Calculated properties

1. K4Ac3PuO8 [R-3m]: r2SCAN+U site-projected magnetic moment of Pu 4.47 Bohr magnetons
2. IrMnCa2O6 [#12]: r2SCAN+U site-projected magnetic moment of Mn 3.03 Bohr magnetons, site-projected magnetic moment of Ir -0.59 Bohr magnetons